[r2SCAN+SOC] monoclinic ZrTaW2C4 (space group P21/m), (010) surface, 7.8 Å thin film: density of states within about 0.2 eV of the Fermi level = 0.387 states/eV per atom
[mBEEF] Sc3Te4 (space group Cmmm), neutral Te vacancy (4-fold site), 28-atom cell: density of states within about 0.4 eV of the Fermi level = 0.533 states/eV per atom
[DFT (LDA)] rhombohedral ScO (space group R-3m) (remark: doubtful): theoretical gap between filled and empty levels = 0.027 eV
[DFT (r2SCAN)] Sc2RuZn4 (space group P4/nmm): lattice constant a = 6.738 Å, lattice constant c = 4.933 Å, density = 6.711 g/cm³, mean distance to the nearest neighbour = 2.566 Å, shortest distance between two atoms = 2.466 Å
[HSE12s+SOC] tetragonal TaWB (space group P4/mbm): density of states within about 0.4 eV of the Fermi level = 0.258 states/eV per atom
[SevenNet-0 (machine-learned potential)] tetragonal MnSi2 (space group I4/mmm): bulk modulus = 248 GPa
[PBEsol+D3(BJ)] triclinic NaPSe3 (space group P-1), (100) surface, 11.8 Å thin film: theoretical smallest direct gap = 1.457 eV
[HSE12] tetragonal Nb3Si2 (space group P4/mbm): density of states within about 0.4 eV of the Fermi level = 0.400 states/eV per atom